Computed values

HSE06 gives TlS2IO8 in #12 a calculated band gap of 3.99 eV.

r²SCAN predicts that YbF2 (ytterbium(II) fluoride) in #136 has a resistivity times mean free path along worst axis of 69.9 ×10⁻¹⁶ Ω m² and a spin polarisation of current of 21 %.